dissociation step *CCN → *CN + *C on the Si-terminated (111) facet of CoSi2
functional: harmonic transition-state theory on optB88-vdW//rev-vdW-DF2
remark: the same calculation in rev-vdW-DF2 missed its lab check on barriers
log10 of the forward rate constant in s⁻¹ at 200 °C: -0.5
log10 of the forward rate constant in s⁻¹ at 300 °C: 1.8
log10 of the forward rate constant in s⁻¹ at 400 °C: 3.5

the gas-phase ion-pair formation e⁻ + CHF2I → CF2I⁺ + H⁻ + e⁻
functional: r2SCAN-D4//ωB97X-D3(BJ)
remark: not checked against measurements
0 K thermochemical threshold energy: 11.42 eV

the reaction CoO(acac)* → Co(acac)* + O* on Co(0001), acac: acetylacetonate
functional: optB88-vdW//rev-vdW-DF2
remark: the same calculation in rev-vdW-DF2 missed its lab check; the saddle has no imaginary mode on a rigid slab
transition-state energy relative to the adsorbed reactant: 0.42 eV

pristine TiN(100), reaction MoCl5 → MoCl4* + Cl* at a full inhibitor layer of ethanol (bound by EtOH → C2H5O* + ½ H2; 6.7 per nm²), 1.78 nm² cell
functional: rev-vdW-DF2//r2SCAN+rVV10
remark: not checked against measurements; an unconfirmed saddle
ETS − E(separated reactants): -0.05 eV
ETS(inhibited) − ETS(uninhibited), each at its best site: 4.78 eV

unpassivated Rh(111) surface, reaction SiH3* → SiH2* + H* (further dissociation; following SiH4 → SiH3* + H*; the grafted Si is bonded to three Rh of the surface), 0.99 nm² cell
functional: transition-state theory on rev-vdW-DF2//r2SCAN+rVV10
remark: not checked against measurements; a higher saddle may lie on the way; a ligand had already left the adsorbed group, unlike in the equation; its electronic state is in doubt; r2SCAN+rVV10's magnetism here may be an artefact; the starting fragment isn't quite the equation's
lg(k/s⁻¹) at 100 °C: 9.4
lg(k/s⁻¹) at 200 °C: 10.3
lg(k/s⁻¹) at 300 °C: 10.9
lg(k/s⁻¹) at 400 °C: 11.4

gaseous GaCl(NMe3), name: chloro(trimethylamine)gallium
functional: binary-encounter-Bethe (BEB) theory on Hartree-Fock orbitals with an ωB97M-V threshold
remark: not checked against measurements
electron-impact ionization rate constant (Maxwellian EEDF, Te = 2 eV): 6.1e-16 m³/s
electron-impact ionization rate constant (Maxwellian EEDF, Te = 3 eV): 4.2e-15 m³/s
electron-impact ionization rate constant (Maxwellian EEDF, Te = 5 eV): 2.4e-14 m³/s
electron-impact ionization rate constant (Maxwellian EEDF, Te = 10 eV): 1.2e-13 m³/s

bare W(110), Mo(C6H6)2 adsorbed on a full inhibitor layer of acetylacetone (enol) (bound by Hacac → C5H7O2* + ½ H2; 2.7 per nm²), less one molecule per cell,, 1.48 nm² cell
functional: r2SCAN+rVV10
minimum interatomic distance between C of the adsorbed molecule and W of the substrate surface: 2.22 Å
vertical position of the precursor's Mo atom relative to the topmost non-hydrogen atom of the unperturbed layer, positive above: 0.8 Å
sum of the Bader net atomic charges over the adsorbed molecule: -1.05 e

gas-phase dissociative ionization e⁻ + c-C3F6O → C2F3O (SMILES F[C]1OC1(F)F) + CF3⁺ + 2 e⁻, parent molecule: hexafluoropropylene oxide
functional: CCSD(T)//ωB97X-D3(BJ)
0 K thermochemical threshold energy: 13.28 eV

α-cristobalite SiO2(101) with 4.9 single silanols per nm², surface O atom (bonded to Si, and to Ta of the adsorbate; 0.3 Å below the adsorbate-free surface's top heavy atom) beside the adsorbed product of the step O-TaCl4* + AlMe3 → O-TaMeCl3* + AlMe2Cl (earlier: TaCl5 binds at O-H and loses Cl as HCl), coverage 0.61 per nm²
functional: HSE06 ΔSCF on r2SCAN+rVV10 geometries
remark: its lab check passed, but had no case like this; the product may have lower forms
O 1s XPS peak position on a binding-energy scale zeroed at the adsorbate-free surface's vacuum level and calibrated with one measured line: 537.75 eV
O 1s core-level shift with respect to the substrate line: -0.20 eV

clean Cu(100) single-crystal surface, ordered monolayer of the carboxylic acid C12H24O2 (R-COOH → RCOO* + ½ H2, R = undecyl), 4.51 molecules per nm², 2 per cell
functional: optB88-vdW on rev-vdW-DF2 geometries
remark: this kind of calculation missed its lab check; such changes were mostly too negative; noisy by about 0.05 eV
work function change upon coating: -0.75 eV

alpha-Ga2O3 (R-3c), C on O's site, charge +4, C relaxed off the site, like an interstitial beside a vacancy, no free-carrier scattering, 1e20 defects/cm³, averaged over directions
functional: HSE06 (partly with r2SCAN force constants) + T-matrix and Boltzmann transport
remark: the same calculation in r2SCAN missed its lab check on dopants that give free carriers; the defect's scattering is probably a little low
lattice thermal conductivity κL at 300 K including only the force-constant perturbation of the defect: 8.98 W/(m·K)

aluminum monophosphide (F-43m), 1/2[110](001) slip, between atomic planes 1.37 Å apart
functional: r2SCAN meta-GGA
length of the slip vector, b: 3.874 Å

orthorhombic copper(II) sulphide, r2SCAN structure, axes a < b < c
functional: LAK
specific Sharvin conductance, (111) plane: 0.411 ×10¹⁵ S/m²

isolated rhenium adatom at an A step on Re(0001)
functional: GGA-PBEsol
remark: the same calculation in r2SCAN+rVV10 missed its lab check on barriers
hop barrier on the terrace at the top of the step: 0.650 eV
migration barrier along the step bottom, by hopping: 1.128 eV
step-descent barrier by hopping, from the upper step edge: 1.572 eV
Ehrlich–Schwoebel barrier for hopping (step-descent saddle energy minus terrace saddle energy): 0.896 eV
Ea for step descent by exchange (initial state at the upper step edge): 0.755 eV
Ehrlich-Schwoebel (ES) barrier, exchange mechanism, as descent saddle minus terrace saddle: 0.080 eV

H_i defect in amorphous In-Ga-Zn oxide, cation ratio In:Ga:Zn = 2:1:2, 161-atom sample no. 1
functional: r2SCAN meta-GGA
remark: a learned potential made the glass; not checked against measurements
site-averaged energy over all O sites above the lowest-energy form found, q = +1: 0.82 eV
energy scatter (1σ) over all O sites, charge +1: 0.36 eV

Cu interstitial in a-Ga2O3, Fermi level at mid-gap
functional: DD-PBE0 on r2SCAN geometries
remark: not checked against measurements; a learned potential made the glass
most stable charge state: 2 e

substitution of C3H4N2 for H2O in aqueous [Pd(H2O)4]²⁺ to form [Pd(C3H4N2)(H2O)3]²⁺, ligand, in any protonation state: pyrazole
functional: PBE0-D3(BJ)/SMD//B3LYP-D4 with 12 explicit outer waters
remark: the same calculation in ωB97M-V/SMD missed its lab check; the method's mean absolute error on like measurements is 2.2 log units; a structure keeps a stray imaginary mode
log K for binding at 25 °C: 9.4

AlHCl2* → AlCl2* + H* on the Al-terminated Al3Ti(110) surface
functional: optB88-vdW//rev-vdW-DF2
remark: the same calculation in rev-vdW-DF2 missed its lab check
transition-state energy relative to the adsorbed reactant: 0.42 eV
ETS − E(gas-phase reactant): -1.48 eV

wurtzite-type AlN with calcium substituted on 12.5% and titanium on 12.5% of the cation sites, stress-free, one quasi-random Al36Ca6Ti6N48 cell
functional: DFT-LDA
longitudinal sound velocity v33^D: 9.17 km s⁻¹

amorphous In-Ga-Zn oxide (In:Ga:Zn = 1:2:1), O atom (bonded to 3 Ga; 3.51 Å from the defect) at interstitial H (charge -1; as a hydroxyl; nearest metals Zn at 2.3 Å, Ga at 2.4 Å, Zn at 2.9 Å, In at 2.9 Å and Ga at 3.0 Å)
functional: r2SCAN meta-GGA
remark: not checked against measurements; a learned potential made the glass; metals trap two of the electrons, and in HSE06 such forms are almost never as stable as charge +1; includes a lasting rearrangement of the glass; without the cell's charged background, about 0.2 eV higher per unit of positive charge; with the core hole its sign may differ
initial-state O 1s core-level binding energy shift relative to the O average in the defect-free film: 0.42 eV
initial-state chemical shift of the O 1s XPS binding energy from the same atom's defect-free value: 0.28 eV

single gas-phase pair of neutral V and In atoms, lowest electronic state found, head-on collision, by centre-of-mass energy
functional: scalar-relativistic ωB97M-V
remark: not checked against measurements
minimum approach distance at an energy of 1 eV: 2.099 Å
minimum approach distance at an energy of 3 eV: 1.933 Å
minimum approach distance at an energy of 10 eV: 1.680 Å
minimum approach distance at an energy of 30 eV: 1.404 Å
minimum approach distance at an energy of 100 eV: 1.102 Å
minimum approach distance at an energy of 300 eV: 0.837 Å

gas-phase reaction Rh(Me-amd)3 → Rh(Me-amd)2 + Me-amd, Me-amd: N,N'-dimethylacetamidinato
functional: PBE0-D3(BJ)
reactant Rh-N distance to the leaving group: 2.051 Å
Σ(Wiberg-Mayer bond orders) to the leaving ligand: 0.88
sum of Bader atomic charges over the leaving ligand in the reactant: -0.41 e
De to unrelaxed fragments: 434 kJ/mol

a-TiO2 with a surface OH coverage of 4.1 per nm², reaction Ru(tmm)(CO)3 → Ru(tmm)(CO)2* + CO (Ru(tmm)(CO)3 = tricarbonyl(trimethylenemethane)ruthenium) at a full inhibitor layer of 3-hexyne (bound by hexyne + H* → C6H11*; 2.7 per nm²), less one molecule per cell,, 1.46 nm² cell, gas at 10 Pa
functional: transition-state theory on ωB97M-V//r2SCAN+rVV10
remark: not checked against measurements; an unconfirmed saddle; one patch of a glass that a learned potential made; the separated products may be too high; with estimated vibrations
log₁₀ of the net reaction rate per surface site (s⁻¹) at 150 °C, side reactions ignored: -11.3
log₁₀ of the net reaction rate per surface site (s⁻¹) at 250 °C, side reactions ignored: -9.4
log₁₀ of the net reaction rate per surface site (s⁻¹) at 350 °C, side reactions ignored: -8.0

Si2H6 on fluorinated m-ZrO2(-111), surface F density 18.0 × 10¹⁴ cm⁻², coverage 0.75 per nm², intact
functional: r2SCAN+rVV10
remark: not checked against measurements; the surface is metastable, as it has a lower form
binding energy to the surface (negative if bound): -0.42 eV